Simulation summary

When a native O interstitial (O_i) in palmierite-type Ba3(PO4)2 is calculated with hybrid DFT (HSE06), the transition level above valence band (-1/-2) is 3.80 eV and the transition level below conduction band (-1/-2) is 3.20 eV.
We ran hybrid DFT (HSE06) on Co substituting for Zr (Co_Zr) in orthorhombic Zr2WO4(PO4)2 (remark: further charges may be stable) and found that its transition level above valence band (+1/0) is 0.52 eV, its transition level below conduction band (+1/0) is 4.75 eV, its transition level above valence band (0/-1) is 0.76 eV, its transition level below conduction band (0/-1) is 4.52 eV, its transition level above valence band (-1/-2) is 2.92 eV and its transition level below conduction band (-1/-2) is 2.36 eV.